Computed values

tetragonal Hg2GeTe4 in I-4 by r2SCAN -> calculated density 6.95 g/cm³, energy above the lowest-energy combination of other phases -12 meV per atom, crystal binding energy relative to isolated atoms 2.13 eV atom⁻¹